Simulation summary

Calculations on a shorted capacitor of polar (Pca21) Hf0.5Zr0.5O2 (001) between O-ended IrO2(100) electrodes (8 cation planes thick, ordered alloy, rutile IrO2 strained to fit the film, abrupt single-domain model, polarization counted from cubic fluorite, with 1 O removed for each outermost cation at its top interface, polarized away from the top interface) with spin-polarized r²SCAN+rVV10 on geometries relaxed without spin (remark: not checked against measurements; an electrode reconstructed; the reference film became distorted at an interface; includes any change in the interface's reconstruction) yield an O extraction energy from the stoichiometric interface (μO from O₂ at 0 K, no correction applied) of 3.13 eV per O removed.